{"formula": "first intermediate in the aqueous oxidation of the Si-Si bond of SiF3-SiH3 (a cluster model of silicon) by H2O2 with NH3", "case": "3 further explicit waters, etchant at 1 mol/L, its parts already together, multistep oxidation; at this point: adduct", "xc": "ωB97M-V/SMD//B3LYP-D4", "Si-Si Wiberg bond order (bond to the leaving group)": 0.90, "intrinsic atomic orbital charge on the central Si [e]": 1.64, "intrinsic atomic orbital charge on the leaving Si [e]": 0.32, "Si-O Wiberg bond order (new bond)": 0.37}